Simulation summary

According to r2SCAN+rVV10, an Au-on-Al substitution (AuAl) in zinc blende AlSb has a Bader charge of the Au atom in charge state 0 of -0.52 e, a Bader charge of the Au atom in charge state -1 of -0.57 e and a Bader charge of the Au atom in charge state -2 of -0.60 e.

According to r2SCAN+rVV10, Au at an interstitial site (Au_i) in rock salt PbS has a Bader charge of the Au atom in charge state +1 of -0.03 e.